Compound  System  Theory  Remark  Result
an N vacancy near the interface of Al2O3 on Al0.25Ga0.75N(0001)  6.1 Å into the Al0.25Ga0.75N from interface 2, the N face, (000-1), of Al0.25Ga0.75N against Al2O3, at a site bonded to 4 Ga  HSE  one site in one model  spin-only total magnetic moment of the supercell, charge state 0 1 μ_B; d_min(Ga–Ga) across the vacancy, q = 0 2.90 Å; max. Hirshfeld spin per atom (Ga, q = 0) 0.16 μ_B
interstitial O near the interface of HfO2/SiO2 on Si(001)  0.8 Å into the Si from interface 1, the upper (001) face of Si against SiO2, bonded to 2 Si at charge 0, bonded to 2 Si at charge -2  HSE  one site in one model; its depth differs with its charge  spin-only total magnetic moment of the supercell, charge state -1 1 μ_B; shortest bond distance from the O atom, to a neighbouring Si, charge state -1 1.616 Å; IAO-based partial atomic charge on O at total charge -1 -0.85 e; max. Hirshfeld spin per atom (O, q = -1) 0.67 μ_B
interstitial Zr inside the layer in free-standing monolayer ZrNCl (β)  -  HSE  the same atoms are lower as another defect; such sites, shapes and spins missed their lab check  total spin moment, charge state +2 2 μ_B; total spin moment, charge state +1 1 μ_B; total spin moment, charge state 0 0.0 μ_B
N on O's site with added H near the interface of amorphous Al2O3 on ZnO(11-20)  z = 2.3 Å into ZnO, with z = 0 at interface 1  HSE  one site in one model  spin-only total magnetic moment of the supercell, charge state +2 0.00 μ_B
three-Ga-backed N dangling-bond trap near the Si3N4-on-GaN(1-100) interface  z = 0.8 Å into GaN, with z = 0 at interface 1  HSE  one site in one model  spin-only total magnetic moment of the supercell, charge state +1 2 μ_B; shortest bond distance from the N atom, to a neighbouring Ga, charge state +1 1.890 Å; IAO-based partial atomic charge on N at total charge +1 -0.58 e; max. Hirshfeld spin per atom (N, q = +1) 0.75 μ_B
V_Al near the interfaces of SiO2 on polar-terminated Al0.25Ga0.75N  0.6 Å into the Al0.25Ga0.75N from interface 1, the metal face, (0001), of Al0.25Ga0.75N against SiO2, at a site bonded to 3 N + 1 O  HSE  one site in one model  spin-only total magnetic moment of the supercell, charge state +1 0.00 μ_B; d_min(N–N) across the vacancy, q = +1 1.24 Å
regular Si-Si bond with added OH near the interface of nitrided SiO2 on Si(001)  1.2 Å from interface 1 on the Si side  HSE  one site in one model  spin-only total magnetic moment of the supercell, charge state -1 0.00 μ_B
substitutional nitrogen on the oxygen site in the vicinity of the polar-face 4H-SiC/SiO2 interface  in a-SiO2 0.9 Å from interface 1, the Si-face 4H-SiC(0001)/a-SiO2 interface, site bound to 2 Si  HSE  one site in one model  spin-only total magnetic moment of the supercell, charge state -1 0.00 μ_B; shortest bond distance from the N atom, to a neighbouring Si, charge state -1 1.599 Å; IAO-based partial atomic charge on N at total charge -1 -1.21 e
V_O with added H near the a-HfO2/a-SiO2 interface (model 2)  0.3 Å deep in a-HfO2, measured from interface 1  HSE  one site in one model; the passivant doesn't stay bonded at the defect  spin-only total magnetic moment of the supercell, charge state +3 0.00 μ_B; shortest bond distance from the H atom, to a neighbouring O, charge state +3 0.979 Å; IAO-based partial atomic charge on H at total charge +3 0.39 e
As vacancy near the interface of pseudomorphic In0.5Ga0.5As on InP(001)  in the In0.5Ga0.5As, 9.6 Å away from interface 2, site bonded to 2 gallium and 2 indium atoms  HSE  one site in one model  spin-only total magnetic moment of the supercell, charge state 0 1 μ_B; d_min(In–In) across the vacancy, q = 0 3.01 Å; max. Hirshfeld spin per atom (Ga, q = 0) 0.34 μ_B
an O vacancy with added 2 F near the interface of Al2O3 on As-terminated GaAs(001)  1.8 Å into the amorphous Al2O3 from interface 1, the upper As-terminated (001) face of GaAs against Al2O3  HSE  one site in one model  spin-only total magnetic moment of the supercell, charge state 0 0.00 μ_B
N on Si's site near the interface of pseudomorphic Si0.75Ge0.25 on Si(001)  d = 0.3 Å into Si from interface 1, 4 bonded Si neighbours  HSE  one site in one model  spin-only total magnetic moment of the supercell, charge state +1 0.00 μ_B; shortest bond distance from the N atom, to a neighbouring Si, charge state +1 2.006 Å; IAO-based partial atomic charge on N at total charge +1 -0.79 e
near-interfacial V_O defect with one H atom added, a-Hf0.5Zr0.5O2 on a-SiO2  0.3 Å deep in a-Hf0.5Zr0.5O2, measured from interface 1  HSE  one site in one model  spin-only total magnetic moment of the supercell, charge state 0 1 μ_B; shortest bond distance from the H atom, to a neighbouring Si, charge state 0 1.495 Å; IAO-based partial atomic charge on H at total charge 0 -0.20 e; max. Hirshfeld spin per atom (Zr, q = 0) 0.58 μ_B
N on O's site near the interface of amorphous HfO2 on amorphous InGaZn4O7  0.2 Å into the amorphous InGaZn4O7 from interface 2, at a site bonded to 2 Hf + 1 Zn  HSE  one site in one model  spin-only total magnetic moment of the supercell, charge state +4 1 μ_B; shortest bond distance from the N atom, to a neighbouring O, charge state +4 1.313 Å; IAO-based partial atomic charge on N at total charge +4 0.08 e; max. Hirshfeld spin per atom (N, q = +4) 0.49 μ_B
interstitial O near the interface of SiO2 on Si0.75Ge0.25(001) strained to Si  in a-SiO2, 1.9 Å from interface 1, nearest neighbours 1 Ge + 2 Si (q = +1) and 2 Si (q = -2)  HSE  one site in one model  spin-only total magnetic moment of the supercell, charge state -1 1 μ_B; shortest bond distance from the O atom, to a neighbouring Si, charge state -1 1.609 Å; IAO-based partial atomic charge on O at total charge -1 -0.94 e; max. Hirshfeld spin per atom (Ge, q = -1) 0.45 μ_B
Si dangling bond (backed by two N and one O) with added S near the interface of SiO2 on Si3N4  0.7 Å deep in a-Si3N4, measured from interface 2  HSE  one site in one model  spin-only total magnetic moment of the supercell, charge state -1 0.00 μ_B; shortest bond distance from the S atom, to a neighbouring Si, charge state -1 1.985 Å; IAO-based partial atomic charge on S at total charge -1 -0.68 e
In on As's site near the interface of HfO2 on In-terminated InAs(001)  1.1 Å into the InAs from interface 2, the lower cation-terminated (001) face of InAs against HfO2, at a site bonded to 4 In  HSE  one site in one model  spin-only total magnetic moment of the supercell, charge state 0 0.00 μ_B; shortest bond distance from the In atom, to a neighbouring O, charge state 0 2.236 Å; IAO-based partial atomic charge on In at total charge 0 0.06 e
an O vacancy with 2 Al in place of 2 Hf beside it near the interface of amorphous HfO2 on amorphous In2O3  2.0 Å into the amorphous HfO2 from interface 1  HSE  one site in one model; the defect moves or rebonds away from this site  spin-only total magnetic moment of the supercell, charge state +2 0.00 μ_B
substitutional C on an O site with added H near the amorphous HfO2/amorphous InGaZnO4 interface  1.0 Å deep in a-InGaZnO4, measured from interface 2  HSE  one site in one model  spin-only total magnetic moment of the supercell, charge state -1 0.00 μ_B
interstitial H near the interface of Al2O3 on Ge(001)  1.8 Å into the amorphous Al2O3 from interface 1, the upper (001) face of Ge against Al2O3, bonded to 1 O at charge +1, bonded to 1 O at charge -1  HSE  one site in one model  spin-only total magnetic moment of the supercell, charge state +1 0.00 μ_B; shortest bond distance from the H atom, to a neighbouring O, charge state +1 0.983 Å; IAO-based partial atomic charge on H at total charge +1 0.38 e
near-interfacial V_O in an amorphous La2O3/SiO2 bilayer, both layers amorphous  site in the amorphous La2O3 film, 4.9 Å off interface 2, CN = 4 (La)  HSE  one site in one model; the defect moves or rebonds away from this site  spin-only total magnetic moment of the supercell, charge state +2 0.00 μ_B; d_min(La–La) across the vacancy, q = +2 3.69 Å
near-interface interstitial O atom in the Al2O3-on-GaN(0001) stack  at 5.1 Å from interface 2 into amorphous Al2O3 (GaN (000-1), N face, against Al2O3), q = 0: bonded to 2 Al + 1 O, q = -2: bonded to 3 Al  HSE  one site in one model; the defect moves or rebonds away from this site; its depth differs with its charge  spin-only total magnetic moment of the supercell, charge state -1 1 μ_B; shortest bond distance from the O atom, to a neighbouring Al, charge state -1 1.793 Å; IAO-based partial atomic charge on O at total charge -1 -0.60 e; max. Hirshfeld spin per atom (O, q = -1) 0.61 μ_B
lone HF molecule on free-standing monolayer 1H-MoS2 with a hole of one ring made by removing three Mo and three S columns  fragments chemisorbed after dissociation  RPBE-D3(0) on r²SCAN+rVV10 geometries  one such state, which may not be the lowest  total magnetic moment 0.00 μ_B
an O vacancy with 2 N in place of 2 O beside it near the interface of Al2SiO5 on GaN(0001)  0.8 Å into the amorphous Al2SiO5 from interface 1, the Ga face, (0001), of GaN against Al2SiO5  HSE  one site in one model; involves a charge at which two N have bonded as N2 or its anion; the defect moves or rebonds away from this site  spin-only total magnetic moment of the supercell, charge state +3 1 μ_B; max. Hirshfeld spin per atom (N, q = +3) 0.53 μ_B